BiY2KO6 (space group R3, no. 146), at 8 GPa by r²SCAN+D3(BJ) → total (electronic + ionic) dielectric constant 10.4
InCd2KSe2S2 (space group Fmm2, no. 42) by r²SCAN+D3(BJ) → total (electronic + ionic) dielectric constant 9.5
Mg2Sb3As (space group C2, no. 5) by GGA-PBEsol (remark: doubtful) → total (electronic + ionic) dielectric constant 23.0
CsRb2KH4 (space group Cmmm) by GGA-PBEsol → total (electronic + ionic) dielectric constant 8.9
SiGe3N4O2 (space group P1, no. 1) by GGA-PBEsol → total (electronic + ionic) dielectric constant 7.9
AlTe (space group R-3m, no. 166) by r²SCAN+D3(BJ) → total (electronic + ionic) dielectric constant 8.5
NbLiSeO6 (space group R3, no. 146) by GGA-PBEsol → total (electronic + ionic) dielectric constant 40.7
Lu2Si2O7 (space group C2/m), +1.5% biaxial strain in the (100) plane by GGA-PBEsol → total (electronic + ionic) dielectric constant 9.1
Al2CO (space group P-4m2) by GGA-PBEsol (remark: doubtful) → total (electronic + ionic) dielectric constant 11.6
MgCu2HfTe4 (space group I-42m) by r²SCAN+D3(BJ) (remark: doubtful) → total (electronic + ionic) dielectric constant 10.8
ScKSe2 (space group R-3m, no. 166) by r²SCAN+D3(BJ)-ATM → total (electronic + ionic) dielectric constant 13.2
Zn3SeTe2 (space group Pmm2, no. 25) by GGA-PBEsol (remark: doubtful) → total (electronic + ionic) dielectric constant 11.4
Zn4As2IBr (space group I-4), +1.6% biaxial strain in the (100) plane by r²SCAN → total (electronic + ionic) dielectric constant 17.8
SrRbCO3F (space group P-6m2, no. 187) by GGA-PBEsol → total (electronic + ionic) dielectric constant 7.8
orthorhombic AlAgO2, +1.2% shear strain between [001] and [010] by GGA-PBEsol (remark: doubtful) → total (electronic + ionic) dielectric constant 9.9
MgRaPH (space group P3m1, no. 156), -1% biaxial strain in the (0001) plane by GGA-PBEsol → total (electronic + ionic) dielectric constant 14.8